{"compound": "NbNiSn", "space_group": "F-43m, no. 216", "method": "DFT (LDA)", "average volume per atom [Å³ per atom]": 17.0}